Crystal & Symmetry & System & Method & Remark & Result \\
\hline
Rh$_7$In$_3$Sn$_6$ & P$\bar{3}$1m & - & r²SCAN & - & average volume per atom 18.4 A^3/atom \\
Pd$_{11}$Ag$_{24}$Bi & Cm & - & r²SCAN & - & rigidity modulus 35 GPa; elastic modulus 96 GPa \\
Mn11RhSe12 & C2/m & - & r2SCANh & - & mass density 5.78 g cm⁻³; ΔE vs. competing phases 45 meV atom⁻¹ \\
ZnW$_2$N$_4$ & Pmn2$_1$ & - & r²SCAN & - & average volume per atom 11.1 A^3/atom \\
HfSi$_2$N$_4$ & P$\bar{3}$m1 & - & HSE & - & calculated E$_{gap}$ 2.13 eV \\
Ba$_3$Ca$_3$CuSb$_2$ & P$\bar{6}$2m & - & r²SCAN & - & rigidity modulus 18 GPa; elastic modulus 45 GPa \\
tetragonal GaAsS4 & I-4 & - & r²SCAN & - & electronic part of the relative permittivity at the r²SCAN level 5.66 \\
CsLiHfTe3 & Cmcm & (011) surface, slab: large & the study of adsorption in HSE06 (starting from r2SCAN+rVV10's structures) & - & energy of adsorption of CO from the Heyd–Scuseria–Ernzerhof (HSE06) functional -0.69 eV \\
Cr2Si9C9P4 & R3m & (11-26) surface, no spin & r²SCAN & may be polar & surface energy σ 2.65 J/m^2 \\
Rb$_3$Tl$_4$I$_7$ & R3 & - & r²SCAN & - & mass density 4.99 g cm⁻³; ΔE vs. competing phases 4 meV atom⁻¹; E$_{coh}$ 2.55 eV per atom \\
Ca$_2$Ti$_5$O$_9$ & Pmm2 & - & r2SCAN+U & - & ΔE$_f$ -3.04 eV per atom \\
CsZr$_8$W$_{60}$Bi$_8$ & P4/mmm & - & a learned potential, on slabs that it relaxed and DFT didn't & - & average surface energy of the equilibrium crystal shape from slabs relaxed with a machine-learned potential rather than DFT 0.51 J/m^2; fractional contribution of the dominant facet family to the Wulff surface area, using MLFF-relaxed rather than DFT-relaxed slabs 89 %; Wulff shape flatness (MLIP-relaxed slabs, no DFT relaxation) 16.24; elongation of the equilibrium crystal shape from slabs relaxed with a machine-learned potential rather than DFT 1; ECS sphericity from MLFF-relaxed slabs without DFT relaxation 0.34 \\